First-principles data

Neutral interstitial phosphorus (P_i) in alpha-CdP2 (24-atom simulation cell) was studied in DFT-r2SCAN, where its maximum host-atom displacement equals 0.875 angstrom.
A neutral Li interstitial in Sc2GaAlO6 [R3] (40-atom cell) was studied in DFT (LDA), where its maximum host-atom displacement equals 0.240 angstrom.
A neutral Si interstitial in Ta2SiGe [Imm2] (32-atom cell) was studied in DFT-PBE, where its maximum host-atom displacement equals 0.992 angstrom.
Neutral interstitial selenium (Se_i) in Mo4S6SeTe [No. 156] (36-atom simulation cell) was studied in PBE+D3(BJ), where its maximum host-atom displacement equals 1.487 angstrom.